Simulation summary

1. vacancy-ordered double perovskite cesium hexachlorostannate, +2.4% isotropic strain within the (001) plane: r2SCAN electron effective mass m* 0.64 m₀
2. Zn2InAl3O8 (Cm): PBEsol electron effective mass m* 0.29 m₀